Simulation summary

Compound, Symmetry, Case, Theory, Remark, Result
PdNi4, I4/mmm, "(101) surface, 10.1 Å film", HISS, "doubtful: the cells may be in different spin or electronic states, so their differences needn't come from the stated change", density of states within about 0.2 eV of the Fermi level 0.228 states/eV per atom; spin polarisation near the Fermi level -8.47 %; largest spin moment on one atom 0.998 μB
Ti5C4O, "Immm, No. 71", -, MS-PBEl, -, density of states within about 0.2 eV of the Fermi level 0.249 states/eV per atom
Ba-Sr-Mg compound Ba5Sr4Mg, "P4/mmm, No. 123", "(101) surface, 8.6 Å thick film", r2SCAN+SOC, -, density of states within about 0.2 eV of the Fermi level 1.477 states/eV per atom
Sr-Au-Ag compound SrAuAg2, "R3m, No. 160", "(11-20) surface, 4.7 Å thick film", GGA-PBEsol, -, density of states within about 0.2 eV of the Fermi level 0.376 states/eV per atom
Ba-Ca-Au compound Ba2CaAu, "R3m, No. 160", "(11-20) surface, 8.9 Å thick film", GGA-PBEsol, -, density of states within about 0.2 eV of the Fermi level 1.177 states/eV per atom
Ca3Pd4Sn2, C2/m, "(010) surface, 6.8 Å film", vdW-DF2, doubtful, density of states within about 0.2 eV of the Fermi level 0.669 states/eV per atom
ScZrN2, R-3m, "(11-20) surface, 9.6 Å film", WC, doubtful, density of states within about 0.2 eV of the Fermi level 0.382 states/eV per atom
Y-Ni-In-Ga compound Y3NiIn2Ga3, "P-62m, No. 189", -, r2SCAN+rVV10, -, density of states within about 0.2 eV of the Fermi level 0.358 states/eV per atom
palladium nickel boride (PdNi3B2), "Fmm2, No. 42", -, GGA-PBEsol, -, density of states within about 0.2 eV of the Fermi level 0.575 states/eV per atom; shear modulus (Hill average) 83.20 GPa; Young's modulus (Hill average) 226.0 GPa; Poisson's ratio (Hill average) 0.358; longitudinal speed of sound in a polycrystal 6.452 km/s; transverse speed of sound in a polycrystal 3.032 km/s
Ca-Au-Ga compound Ca2AuGa, "Amm2, No. 38", "(010) surface, 4.1 Å thick film", DFT-LDA, doubtful, density of states within about 0.2 eV of the Fermi level 0.681 states/eV per atom
Pd-Au compound Pd3Au, "I4/mmm, No. 139", "(100) surface, 9.8 Å thick film", r2SCAN+SOC, -, density of states within about 0.2 eV of the Fermi level 1.464 states/eV per atom
Pt-Pd compound Pt3Pd, "P63/mmc, No. 194", "(0001) surface, 4.6 Å thick film", r²SCAN, -, density of states within about 0.2 eV of the Fermi level 1.760 states/eV per atom
Mg2LaY2, Cmcm, "(001) surface, 8.2 Å film", GGA-PBEsol, -, density of states within about 0.2 eV of the Fermi level 1.336 states/eV per atom
Ba-Rh-Zn compound BaRh2Zn2, "I4/mmm, No. 139", "(100) surface, 9.0 Å thick film", vdW-DF3-opt2, -, density of states within about 0.2 eV of the Fermi level 0.637 states/eV per atom
VP4, -, "(001) film, about 8 Å thick, with As for the outermost P", BLYP, doubtful: this method may have relaxed the cell to another structure than the given one, density of states within about 0.2 eV of the Fermi level 0.559 states/eV per atom
Ca-La-Pd-Au compound CaLaPdAu, -, "slab cut parallel to the (110) plane, about 10 Å thick, with silver in place of the outermost gold", SOGGA, -, density of states within about 0.2 eV of the Fermi level 0.817 states/eV per atom